Calculated properties

Formula & System & Method & Remark & Harmonic wavenumber of the guest with the sheet held still (highest mode) [cm-1] & Harmonic wavenumber of the guest with the sheet held still (2nd highest mode) [cm-1] & Harmonic wavenumber of the guest with the sheet held still (3rd highest mode) [cm-1] \\
\hline
one N atom on suspended 1H-WS₂ monolayer with a closest-spaced top–bottom pair of S vacancies & atom at the site where it lands & r2SCAN+rVV10 & - & 711 & 702 & 447 \\
one N atom on free-standing graphene with a 21.8° tilt boundary of pentagons and heptagons & at the transition state for passing through & r2SCAN+rVV10 & bonds of the sheet break open & 1475 & 805 & 123 \\